Crystal, Space group, Theory, Result
VCrW, Fmm2, BEEF-vdW, volume 13.7 Å³/atom
WPt4Al3, P4/mmm, r2SCAN-L, density of states within about 0.2 eV of the Fermi energy 0.560 states/eV per atom
ScHf3Ta2, P-62m, rMS-RPBEl, enthalpy of formation 0.16 eV/atom
Mg2MoPt3, P4/mmm, GGA-PBEsol, product of resistivity and electron mean free path in the ab plane 9.836 10⁻¹⁶ Ω m²; ρ0 × λ (∥ c) 16.77 10⁻¹⁶ Ω m²; polycrystalline Poisson's ratio ν (Hill average) 0.271; longitudinal sound speed in the polycrystalline material 4.743 km s⁻¹; shear sound speed (polycrystalline) 2.656 km s⁻¹; θD^el 355.2 K